First-principles data

We ran HSE on a film, in (112̄0) orientation, of ScBC (approx. thickness 7 Å, Y instead of the outermost Sc) and found that its calculated electronic band gap is 0.00 eV.

We ran GGA-PBE on Ru₂CrLi in No. 225 and found that its calculated electronic band gap is 0.00 eV.

When the (112̄0) Ga₃SbAs₂ surface in No. 156 (d_slab = 10.4 Å) is calculated with LDA, the calculated electronic band gap is 0.60 eV.

When Ni₃MgK₄F₁₂ in No. 229 is calculated with r2SCAN0 (remark: not the ground state), the calculated electronic band gap is 7.32 eV.